{"formula": "Sr₃Ni₈Pb₃", "sg": "Pnnm, orthorhombic", "xc": "PBE", "largest local magnetic moment (spin contribution) [μB]": 0.000}
{"formula": "Mg4MnO5", "sg": "R-3m", "case": "+1.6% uniaxial strain along [0001]", "xc": "PBEsol+U", "largest local magnetic moment (spin contribution) [μB]": 4.653}